Calculated properties

Ni2FeSbO6 in R3 by r2SCAN meta-GGA → bulk modulus K 200 GPa